DFT results

DFT-HSE06 gives the (11-20) surface of NiCo2Ge2 (space group P-6m2) (5.8 Å film) (remark: not the ground state; doubtful) a workfunction of 4.64 eV.

DFT (LDA) gives Cd on the Mg site (CdMg) (site 3 of 3) in Mg<sub>2</sub>Pt<sub>3</sub>Al (space group Cmmm) (1 out of 12) a DOS near E<sub>F</sub> (about ±0.4 eV) of 0.244 states/eV per atom.

DFT-HSE06 gives the (10-10) surface of indium(I) sulfide (space group P31m) (film thickness 11.4 Å) an ionization energy of 4.29 eV.

DFT-HSE06 gives Na2SnI3Cl (space group Amm2) an energy of mixing ΔE<sub>mix</sub> (reference states: Na<sub>2</sub>SnI<sub>4</sub> and Na<sub>2</sub>SnCl<sub>4</sub>, both in space group Cmmm) of 12.18 meV/atom.

DFT-PBEsol predicts that La<sub>6</sub>NbO<sub>12</sub> (space group R-3) has a computed bandgap of 0.00 eV.

HSE12s gives the (10-10) surface of V<sub>5</sub>Cr (space group P6<sub>3</sub>/mmc) (film thickness 8.5 Å) a DOS near E<sub>F</sub> (about ±0.2 eV) of 0.769 states/eV per atom.

AM05 predicts that Ag<sub>12</sub>SnGeS<sub>2</sub>O<sub>16</sub> (space group I-4m2) (remark: doubtful: it includes the strain energy of another functional's geometry) has an enthalpy of formation of -0.69 eV per atom.

PBEsol+D3(BJ) gives the (11-20) surface of InGaAlAs3 (space group P3m1) (8.2 Å film) an ionization energy of 5.05 eV.

vdW-DF predicts that Ti<sub>2</sub>TaGe<sub>2</sub> (space group P4/mbm) has a DOS near E<sub>F</sub> (about ±0.4 eV) of 0.518 states/eV per atom.

SevenNet-0 (machine-learned potential) gives Cd<sub>5</sub>OS<sub>4</sub> (space group I-4m2) a bulk elastic modulus of 58 GPa.

DFT-PBEsol predicts that CaCu<sub>4</sub>Zn<sub>2</sub> (space group I4/mmm) has a lowest q = 0 optical phonon frequency ν<sub>opt</sub> (minus sign if imaginary) of 97.81 cm⁻¹.

HSEsol+SOC predicts that a (100) film of RuIn3 (about 7 Å thick, with Cd for the outermost In) has a workfunction of 3.81 eV.

DFT-r2SCAN gives As substituting for Cu in chalcostibite CuSbS2 (space group Pnma) (1 in 8) a lattice parameter a of 6.130 Å, a unit-cell edge length b of 3.739 Å, a unit cell dimension c of 15.18 Å, an average distance from the dopant site to its 4 nearest neighbors of 2.663 Å and a change in cell volume per atom of 3.850 %.

DFT-PBEsol predicts that Ti<sub>3</sub>Ir<sub>2</sub>NiIn<sub>2</sub>Al (space group Amm2) has a lowest q = 0 optical phonon frequency ν<sub>opt</sub> (minus sign if imaginary) of 86.89 cm⁻¹.

DFT (LDA) predicts that W<sub>2</sub>GaSi<sub>3</sub> (space group P4mm) has a DOS near E<sub>F</sub> (about ±0.4 eV) of 0.323 states/eV per atom.

DFT-r2SCAN gives CaIr<sub>2</sub>Sn<sub>2</sub> (space group P4/nmm) a lattice parameter a of 4.400 Å and a unit cell dimension c of 11.06 Å.

DFT-HSE06 predicts that the (110) surface of FeIrCo4 (space group Pmmm) (4.1 Å film) (remark: not the ground state; doubtful: it includes the strain energy of another functional's geometry) has a surface energy σ of 2.10 J m-2.

HISS predicts that a (100) slab of AgZnVO<sub>4</sub> (ca. 8 Å thick, outermost oxygen exchanged for sulfur) has a computed bandgap of 3.07 eV.

DFT-PBEsol gives the (11-20) surface of La3ZnN (space group R-3c) (7.0 Å film) a workfunction of 2.32 eV.

DFT-HSE06 predicts that a neutral Ge-on-Hf antisite in HfGeO4 (space group P21212) (24-atom cell) has a computed largest energy gap near the Fermi level of 4.165 eV and a computed electronic gap between occupied and empty levels of 4.165 eV.

DFT-PBEsol gives Te substituting for S in KCuS (space group Pnma) (1 in 8) an energy of substitution of 0.99 eV.

HSE12 predicts that the (100) surface of Na3GaI4 (space group I4/mmm) (12.8 Å film) has a conduction band minimum below the vacuum level of 2.03 eV.

MACE-MPA-0 (machine-learned potential) gives a neutral Cu vacancy in CuF3 (space group P6322) (24-atom cell, Cu-rich) a formation enthalpy of 6.59 eV.

DFT-HSE06 gives Hf substituting for Y (8-fold site) in Y10Ga3As3 (space group P-62m) (10% Hf) a DOS near E<sub>F</sub> (about ±0.4 eV) of 0.476 states/eV per atom.